DFT results

DFT-r2SCAN predicts that an O atom (bonded to 4 In; 3.47 Å from the defect) at interstitial H (charge -1; as a hydroxyl; nearest metals Ga at 2.5 Å, Zn at 2.7 Å, In at 2.8 Å, In at 3.1 Å and In at 3.1 Å) in amorphous InGaZnO4 of low density (4.75 g/cm³) (remark: such values missed their lab check; a learned potential made the glass; metals trap two of the electrons, and in HSE06 such forms are almost never as stable as charge +1; includes a lasting rearrangement of the glass; the sign means little, as η is near 1) has a ¹⁷O quadrupole coupling constant (C_Q) of 2.06 MHz and an asymmetry parameter η of the electric field gradient tensor of 0.95. DFT-r2SCAN gives an O atom (neighbours Ga at 1.89 Å (which has 4 O), Ga at 1.93 Å (4 O), In at 2.17 Å (5 O), In at 2.56 Å (5 O); 1.69 Å from the defect) at an O vacancy (charge +2; the missing O was bonded to 3 In and 1 Ga; nearest metals In at 2.1 Å, Ga at 2.1 Å, In at 2.4 Å, In at 2.7 Å and Ga at 3.1 Å) in non-crystalline In-Ga oxide of metal composition In:Ga = 2:1 (remark: such values missed their lab check; a learned potential made the glass) a ¹⁷O quadrupole coupling constant (C_Q) of 3.34 MHz and an asymmetry parameter η of the electric field gradient tensor of 0.32. DFT-r2SCAN gives an O atom (bonded to 4 In; to 3 In without the defect; 3.09 Å from the defect) at interstitial H (charge +1; as a hydroxyl; nearest metals In at 2.6 Å, In at 2.6 Å, In at 2.7 Å, In at 3.2 Å and In at 3.5 Å) in amorphous 4:1:1 indium-gallium-zinc oxide (remark: such values missed their lab check; a learned potential made the glass; the structure isn't a minimum in HSE06) a ¹⁷O quadrupole coupling constant (C_Q) of 3.03 MHz and an asymmetry parameter η of the electric field gradient tensor of 0.72. LAK on r²SCAN geometries predicts that an O atom (bonded to 1 Ga and 2 Zn; 3.26 Å from the defect) at interstitial H (charge -1; as a hydroxyl; nearest metals Ga at 2.3 Å, Zn at 2.4 Å, Zn at 2.5 Å, Zn at 2.6 Å and Zn at 2.6 Å) in amorphous 1:3:6 indium-gallium-zinc oxide (remark: such values missed their lab check; a learned potential made the glass; metals trap two of the electrons, and in HSE06 such forms are almost never as stable as charge +1; includes a lasting rearrangement of the glass; the sign means little, as η is near 1) has a ¹⁷O quadrupole coupling constant (C_Q) of -3.84 MHz. DFT-r2SCAN predicts that an O atom (neighbours Ga at 1.86 Å (which has 4 O), Zn at 2.11 Å (4 O), Zn at 2.13 Å (4 O), In at 2.19 Å (5 O); 2.4 Å from the defect) at an O vacancy holding one H (charge +1; as H on metal; the missing O was bonded to 2 In, 1 Ga and 1 Zn; nearest metals In at 2.1 Å, In at 2.3 Å, Ga at 2.3 Å, Zn at 3.0 Å and Zn at 3.4 Å) in amorphous 2:1:3 indium-gallium-zinc oxide (remark: such values missed their lab check; a learned potential made the glass) has a ¹⁷O quadrupole coupling constant (C_Q) of -1.93 MHz and an asymmetry parameter η of the electric field gradient tensor of 0.48. HSE06 on r²SCAN geometries predicts that an O atom (bonded to 1 In and 3 Zn; 3.12 Å from the defect) at an O vacancy holding one H (charge +1; as H on metal; the missing O was bonded to 4 Zn; nearest metals Zn at 1.8 Å, Zn at 1.8 Å, Zn at 2.4 Å, Zn at 2.9 Å and Zn at 3.1 Å) in amorphous In-Zn oxide (In:Zn = 1:5) (remark: such values missed their lab check; a learned potential made the glass) has a ¹⁷O quadrupole coupling constant (C_Q) of 1.29 MHz. HSE06 on r²SCAN geometries predicts that an O atom (bonded to 2 In and 1 Ga at 1.88 to 2.17 Å) in amorphous In-Ga-Zn oxide (In:Ga:Zn = 4:2:3) (defect-free, quenched sample 4) (remark: such values missed their lab check; a learned potential made the glass) has a ¹⁷O quadrupole coupling constant (C_Q) of 4.34 MHz. HSE06 on r²SCAN geometries predicts that an O atom (bonded to 2 In and 1 Zn at 1.88 to 2.15 Å) in amorphous 2:1:2 indium-gallium-zinc oxide (quenched sample no. 1, free of defects) (remark: such values missed their lab check; a learned potential made the glass) has a ¹⁷O quadrupole coupling constant (C_Q) of 6.02 MHz.